DFT results

[r2SCAN+rVV10] a free-standing (0001) film of 6 cation layers cut from wurtzite (P63mc) AlN, 2×2 cell, with 4 × (NH2⁻ added on the positive face and H⁺ added on the negative face) per 33 Å² cell (remark: not checked against measurements): polar displacement in the film's middle as a share of the bulk's (along the bulk's direction) = 112 %, polar displacement of the cations relative to the anions in the film's middle (in-plane magnitude) = 0.000 Å, polar displacement of the cations relative to the anions in the film's middle (toward the positive face) = 0.657 Å
[r2SCAN+rVV10] a free-standing (10-10) film of 6 cation layers cut from wurtzite (P63mc) ZnO, 2×1 cell, with 1 × (O replaced by 2 F) on each face per 34 Å² cell (remark: not checked against measurements): polar displacement in the film's middle as a share of the bulk's (along the bulk's direction) = 100 %, polar displacement of the cations relative to the anions in the film's middle (in-plane magnitude) = 0.625 Å, polar displacement of the cations relative to the anions in the film's middle (out-of-plane magnitude) = 0.000 Å